Computed values

When 4H-SiC is calculated with WC, the E − E(R3m) is -0.67 meV per atom. When ZnS [P63/mmc] is calculated with DFT-LDA, the E − E(R3m) is 216.5 meV per atom.